Simulation summary

At the r²SCAN level, SiSn (space group No. 119) shows a volume of 21.6 Å³/atom. At the vdW-DF-cx level, RuCoIr<sub>2</sub>Si<sub>8</sub> (space group No. 10) ([010] axis strained by +3%, remaining dimensions unchanged) shows a theoretical band gap of 0.00 eV. At the GGA-PBE level, PtZnGe<sub>2</sub> (space group No. 164) shows an energy of formation of -0.20 eV/atom. At the DFT-LDA level, Ti<sub>2</sub>TaAl<sub>3</sub> (space group No. 47) (under biaxial strain of +3% in the (100) plane) shows a density of states within about 0.2 eV of the Fermi level of 0.727 states/eV per atom. At the GGA-PBEsol level, α-LiH<sub>2</sub>N (space group No. 82) (under biaxial strain of -1.5% in the (110) plane) shows a lowest optical phonon at the zone centre (negative if imaginary) of 107.7 cm⁻¹, a mean electronic relative permittivity of 2.845 and a long-wavelength refractive index (mean over directions) of 1.687. According to r²SCAN, rutile-type IrO<sub>2</sub> ([001] axis strained by +2%, remaining dimensions unchanged) has a mean distance to the nearest neighbour of 1.968 Å, a shortest distance from Ir to its first shell of neighbours of 1.968 Å and a longest distance from Ir to its first shell of neighbours of 2.013 Å. According to PBE+D4, Al<sub>3</sub>PAsSb (space group No. 8) (remark: without LO-TO splitting) has a top optical phonon of 422 cm-1. At the PET-OMat-S (machine-learned potential) level, D022 TaAl3 (space group I4/mmm) (+1% uniaxial strain along [001]) shows an energy relative to the unstrained cell of 1.202 meV/atom and a uniaxial stress, positive in tension of 2.284 GPa. According to GFN1-xTB (tight binding), In2PAs (space group P3m1) has a volume of 27.2 Å³/atom. According to GGA-PBEsol, Tl2Ga2SeTe3 (space group Fmm2) has a volume of 28.4 Å³/atom. At the r²SCAN level, Hf2CN (space group Cm) shows a density of states within about 0.4 eV of the Fermi level of 0.323 states/eV per atom. According to GGA-PBE, Y3TlZnP4 (space group P-43m) (-0.8% biaxial strain in the (001) plane) has a static permittivity of 12.2.